Computed values

[DFT (r2SCAN)] GeH₆K₂(331) slab [Fm-3m, No. 225]: specific surface energy = 0.15 J m⁻²